Computed values

w-GaN:Er with Er at 33.3% of cation sites, zero stress, one Ga32Er16N48 SQS supercell, best unconstrained minimum-energy path found for switching 48 f.u. by r2SCAN (remark: not checked against measurements) → polarization switching barrier 58.6 meV per formula unit
w-AlN:Sc with Sc at 25% of cation sites, zero stress, one Al36Sc12N48 SQS supercell, best unconstrained minimum-energy path found for switching 48 f.u. by PBEsol (remark: not checked against measurements) → polarization switching barrier 71.4 meV per formula unit
polar orthorhombic (Pca21) Hf0.5Zr0.5O2 with Si on 3.12% of the cation sites and uncompensated vacancies on 1.56% of the O sites, stress-free, one quasi-random Zr16Hf15SiO63 cell, uniform polarization reversal through the tetragonal structure by r2SCAN (remark: not checked against measurements) → polarization switching barrier 37.4 meV per formula unit, relative energy of the reversed state (initial state = 0, dopants not redistributed) 12.0 meV per formula unit, c-axis spontaneous polarization, half the polarization change on switching 47.3 μC cm⁻²
wurtzite Al0.75Sc0.25N with 6.25% Ca on the cation sublattice compensated by V_N on 2.08% of N sites, zero stress, one Al33Sc12Ca3N47 SQS supercell, best unconstrained minimum-energy path found for switching 48 f.u. by r2SCAN+rVV10 (remark: not checked against measurements) → polarization switching barrier 65.4 meV per formula unit